perovskite (SrTiO3)_8 containing 6 substitutional Pb at Sr positions, one stress-free SQS supercell, P4mm symmetry, apc ≤ bpc ≤ cpc / DFT (LDA) (remark: the same calculation in r2SCAN+rVV10 missed its lab check; the cell is polar, so this may be a frozen ferroelectric's response; omits the quantum motion that keeps real SrTiO3 non-polar) / soft-mode frequency ωs in the a direction: 53 cm⁻¹ / soft-mode frequency along the b axis: 53 cm⁻¹ / frequency of the c-polarised soft phonon: 96 cm⁻¹ / relative contribution of the soft mode to the lattice dielectric constant along a: 0.23 / Δε_soft/ε_ion along b: 0.23 / soft-mode fraction of the ionic dielectric constant along c: 0.12
layered perovskite Sr5Ti4O13 (Ruddlesden-Popper type) with Sn occupying 1 of the Ti sites in every 2 formula units, zero stress, C2, axes of the ideal RP cell with a ≤ b / DFT (LDA) (remark: the same calculation in r2SCAN+rVV10 missed its lab check; functionals disagree on whether it's polar; its symmetry isn't settled) / soft-mode frequency ωs in the a direction: 89 cm⁻¹ / soft-mode frequency along the b axis: 87 cm⁻¹ / frequency of the c-polarised soft phonon: 151 cm⁻¹ / relative contribution of the soft mode to the lattice dielectric constant along a: 0.28 / Δε_soft/ε_ion along b: 0.28 / soft-mode fraction of the ionic dielectric constant along c: 0.15
perovskite SrZrO3 with 1 La_Sr and 1 Li_Sr substitutions in 8 formula units, cell relaxed to zero stress, most favorable configuration found, in space group Pm, pseudocubic coordinate system with a ≤ b ≤ c / DFT-PBEsol (remark: the same calculation in r2SCAN+rVV10 missed its lab check; the cell is polar, so this may be a frozen ferroelectric's response) / soft-mode frequency ωs in the a direction: 85 cm⁻¹ / soft-mode frequency along the b axis: 118 cm⁻¹ / frequency of the c-polarised soft phonon: 196 cm⁻¹ / relative contribution of the soft mode to the lattice dielectric constant along a: 0.25 / Δε_soft/ε_ion along b: 0.11 / soft-mode fraction of the ionic dielectric constant along c: 0.11
(Nd, Al) co-substituted perovskite CaTiO3 (3 Nd on Ca sites and 3 Al on Ti sites per 8 formula units), single SQS, zero stress, space group P1, pseudocubic axes with a ≤ b ≤ c / DFT-PBEsol (remark: the same calculation in r2SCAN+rVV10 missed its lab check; the perovskite cell's tilts and polarity may come from its cation order; the cell is polar, so this may be a frozen ferroelectric's response) / soft-mode frequency ωs in the a direction: 93 cm⁻¹ / soft-mode frequency along the b axis: 106 cm⁻¹ / frequency of the c-polarised soft phonon: 154 cm⁻¹ / relative contribution of the soft mode to the lattice dielectric constant along a: 0.11 / Δε_soft/ε_ion along b: 0.12 / soft-mode fraction of the ionic dielectric constant along c: 0.10